Calculated properties

## Hf5TiN6 (P2/m), neutral Ti_Hf defect (site 3 of 3), 24-atom host supercell
r2SCAN+SOC results
near-Fermi-level density of states (DOS, window half-width ≈ 0.4 eV): 0.342 states/eV per atom

## ordered Hf0.5Ti2.5Si2 (P4/m)
r²SCAN results
near-Fermi-level density of states (DOS, window half-width ≈ 0.4 eV): 0.701 states/eV per atom
mixing energy relative to Hf3Si2 and Ti3Si2 in the P4/mbm structure: 19.78 meV per atom

## In4GaAs4N (I4/m)
PET-MAD-S 1.6 (machine-learned potential) results
remark: doubtful: the cell and its end members may not have kept one structure
mixing energy relative to In4GaN5 and In4GaAs5 in the I4/m structure: 95.75 meV per atom

## SrPd4Bi2 (I4/mcm)
AM05 results
near-Fermi-level density of states (DOS, window half-width ≈ 0.4 eV): 0.497 states/eV per atom